DFT results

formula  symmetry  method  remark  E_form [eV per atom]
Sc-Ru-Ga-Sn compound Sc2Ru4GaSn  P4/mmm  AM05  doubtful: it includes the strain energy of another functional's geometry  -0.4
CrRu2Pt6  C2/m  DFT (PBEsol)  not the ground state  0.0
HfS2Se2W  P-3m1  r2SCAN+rVV10  -  -1.1
Mg-Nb-Au compound Mg3NbAu4  P4/mmm  BLYP  -  -0.5
Zr3ReAl3Si2  P-62m  SevenNet-l3i5 (machine-learned potential)  -  -0.6
HfPtS3Te  P3m1  PET-OMat-S (machine-learned potential)  doubtful: it includes the strain energy of another functional's geometry  -0.9
HfMoS3Te  P3m1  MS-PBEl  doubtful: it includes the strain energy of another functional's geometry  -0.7
La5KS8  I-4  DFT (PBEsol)  -  -2.2